With PBEsol, we obtain for In3As2N (I-4m2) a bulk modulus of 72 GPa.
Calculations on Ti₄S₅Te₃ (No. 156) with r²SCAN+rVV10 yield a lowest optical phonon at the zone centre (negative if imaginary) of 15.51 cm⁻¹.
Calculations on Nb3Au2 (I4/mmm) with r2SCAN yield a density of states within about 0.2 eV of the Fermi level of 0.652 states/eV per atom, a Drude plasma energy (mean over directions) of 4.256 eV, a Drude plasma energy (in the basal plane) of 4.593 eV, a Drude plasma energy (along c) of 3.486 eV, a resistivity times mean free path, ρλ (mean over directions) of 12.29 10⁻¹⁶ Ω m² and a resistivity times mean free path, ρλ (in the basal plane) of 10.71 10⁻¹⁶ Ω m².
With PET-MAD-S 1.6 (machine-learned potential), we obtain for AgTlSiSe₄ (No. 82) an energy of formation of -0.4 eV/atom.
With r2SCAN, we obtain for SrAl₂C₂ (No. 164) (+1% isotropic strain within the (0001) plane) a lowest optical phonon at the zone centre (negative if imaginary) of 145.1 cm⁻¹, a mean lattice thermal conductivity at 300 K of 19.04 W/(m K), a lattice thermal conductivity across the c axis at 300 K of 21.92 W/(m K), a lattice thermal conductivity along the c axis at 300 K of 13.29 W/(m K) and a mean lattice thermal conductivity at 300 K with a single isotope of each element of 19.22 W/(m K).
Calculations on Pt₄Si₃Ge (No. 6) (-1% strain applied along the [001] axis) with r²SCAN+rVV10 yield a density of states within about 0.2 eV of the Fermi level of 0.218 states/eV per atom, an energy relative to the unstrained cell of 0.904 meV/atom and a uniaxial stress, positive in tension of -1.937 GPa.
With PET-MAD-S 1.6 (machine-learned potential), we obtain for AuCuCl₆ (No. 148) a volume of 22 Å³/atom.
Calculations on MgYAlGe₂ (No. 156) with PBEsol yield a volume of 21 Å³/atom.
With PET-OMat-S (machine-learned potential), we obtain for Ti₂WZn (No. 225) a volume of 16 Å³/atom.
Calculations on Lu2Ge2O7 (C2/m) with HSE06 yield a calculated smallest direct gap of 5.745 eV.
Calculations on Ti₃Ru (No. 71) (-2% isotropic strain within the (001) plane) with PBEsol yield a lowest optical phonon at the zone centre (negative if imaginary) of 172.5 cm⁻¹.
With r²SCAN+SOC, we obtain for Au₄In₂Sn₃BiSb₂ (No. 121) a density of states within about 0.4 eV of the Fermi level of 0.405 states/eV per atom.
With SevenNet-l3i5 (machine-learned potential), we obtain for Ag₃ZnAl₆ (No. 164) a lowest optical phonon at the zone centre (negative if imaginary) of 24.80 cm⁻¹.
With MACE-MPA-0 (machine-learned potential), we obtain for Na₂TiCrTe₄ (No. 10) a lowest optical phonon at the zone centre (negative if imaginary) of 39.25 cm⁻¹.
Calculations on Hf2ZrSnSe2S6 (Cm) with rVV10 yield a density of states within about 0.4 eV of the Fermi level of 0.204 states/eV per atom, a shear modulus (Hill average) of 19.60 GPa, a Young's modulus (Hill average) of 49.78 GPa, a highest zone-centre vibration of the computed cell of 306.9 cm⁻¹, an energy of mixing from Hf2ZrSnSe8 and Hf2ZrSnS8 in the C2/m structure of 2.278 meV/atom and a Poisson's ratio (Hill average) of 0.270.
With LDA, we obtain for TiTa2Nb3N6 (P3m1) a density of states within about 0.4 eV of the Fermi level of 0.313 states/eV per atom.